Simulation summary

GeLi2PbSSeTe2 (No. 8) | DFT (PBEsol) (remark: doubtful) | average high-frequency dielectric constant: 11.92 | long-wavelength index of refraction (isotropic average): 3.453